Calculated properties

the reaction CH3CHCHC(CH3)O* → CH3CCHC(CH3)O* + H* on Al/Cu-terminated η2-CuAl(001) (axes b < c < a) by rev-vdW-DF2 (remark: this method missed its lab check) → activation energy from the adsorbed reactant 1.49 eV, apparent activation energy relative to the gas-phase reactant -1.34 eV
reaction Ru(Me-amd)2(CO)2* → Ru(Me-amd)2(CO)* + CO* on Ru(0001) precovered with 7.5 O per nm², 1.59 nm² cell, Me-amd: N,N'-dimethylacetamidinate by r²SCAN+rVV10//rev-vdW-DF2 (remark: the same calculation in rev-vdW-DF2 missed its lab check on clean surfaces' barriers; the barrier may be far too high, as the path may not begin at the reactant's lowest pose) → activation energy from the adsorbed reactant 0.79 eV, apparent activation energy relative to the gas-phase reactant -3.51 eV
RuH$_2$(PF$_3$)$_3$* → RuH(PF$_3$)$_3$* + H* on Al/Ru-terminated RuAl(110) by rev-vdW-DF2 (remark: this method missed its lab check) → activation energy from the adsorbed reactant 0.01 eV
reaction MoH2Cp2* → MoHCp2* + H* on Si-terminated tetragonal MoSi2(112) precovered with 7.3 H per nm², cell cross-section 1.65 nm^2 by rev-vdW-DF2 (remark: this method missed its lab check on clean surfaces' barriers; the surface itself rearranges) → activation energy from the adsorbed reactant 0.63 eV
reaction SiIOC(CH$_3$)(CHC(CH$_3$)(O))* → SiOC(CH$_3$)(CHC(CH$_3$)(O))* + I* on Sc/Si-terminated ScSi(010) (axes c < a < b) by RPBE//rev-vdW-DF2 → activation energy from the adsorbed reactant 0.02 eV
Rh(acac)3* ⟶ Rh(CH$_3$C(O)CHC(CH$_2$)O)(acac)2* + H* over Rh(211) at a precoverage of 5.6 O nm⁻², 1.78 nm² cell, acac: acetylacetonate by RPBE//rev-vdW-DF2 (remark: the reactant is unbound in this method, so this means little) → activation energy from the adsorbed reactant 0.84 eV
transformation of [CH$_3$][N]1[Si]2[N]([CH$_3$])[C]12[CH$_3$]* to cyclo[C(CH$_3$)(NCH$_3$)N(CH$_3$)Si]* on a Ni(111) slab by optB88-vdW//rev-vdW-DF2 (remark: the same calculation in rev-vdW-DF2 missed its lab check; further bonds break past the saddle; the top lies below the separated reactants or products) → activation energy from the adsorbed reactant 0.57 eV
reaction Al(N(CH3)2)(dmap)* → Al(dmap)* + N(CH3)2* on Al-terminated Ni2Al3(10-11), dmap: 1-dimethylamino-2-propoxide by r²SCAN+rVV10//rev-vdW-DF2 (remark: the same calculation in rev-vdW-DF2 missed its lab check) → activation energy from the adsorbed reactant 1.22 eV
the reaction Ti(N(CH3)2)2Cl2* → Ti(N(CH3)2)2Cl* + Cl* on Al-terminated Al3Ti(110) precovered with 8.6 C per nm², 1.4 nm² cell by optB88-vdW//rev-vdW-DF2 (remark: the same calculation in rev-vdW-DF2 missed its lab check on clean surfaces' barriers; the surface itself rearranges; the layer rearranges into a lower form than its reference; it may split as it lands; the layer has a lower arrangement that the search missed; the barrier may be too high, as the path starts above the reactants' lowest state; counts from the reactant's rearranged layer; may include a further rebuilding of the surface; the barrier may be too low, as DFT didn't follow the whole path) → activation energy from the adsorbed reactant 0.57 eV
reaction Ir(Me-amd)(CO)2* → Ir(Me-amd)(CO)* + CO* on Ir(111) precovered with 15.5 Zn per nm², 1.61 nm² cell, Me-amd: N,N'-dimethylacetamidinate by RPBE//rev-vdW-DF2 (remark: the reactant is unbound in this method, so this means little) → activation energy from the adsorbed reactant 1.26 eV
elementary step AlH(CH$_3$)$_2$* → AlH(CH$_3$)* + CH$_3$* on NiAl(110) (Al/Ni termination) precovered with 2.4 Cp per nm², cell cross-section 1.64 nm^2 by r²SCAN+rVV10//rev-vdW-DF2 (remark: the same calculation in rev-vdW-DF2 missed its lab check on clean surfaces' barriers; the layer rearranges into a higher form than its reference, and a lower one may exist; the search may have missed a lower arrangement of the layer) → activation energy from the adsorbed reactant 0.64 eV
reaction Ni(CH2CHCH2)(Cp)* → Ni(CH2CHCH2)* + (Cp)* on Ni/Si-terminated NiSi(111) precovered with 3.5 CH3 per nm², cell cross-section 1.16 nm^2 by rev-vdW-DF2 (remark: this method missed its lab check on clean surfaces' barriers; the layer rearranges into a higher form than its reference, and a lower one may exist; the barrier may be far too high, as the path may not begin at the reactant's lowest pose) → activation energy from the adsorbed reactant 0.67 eV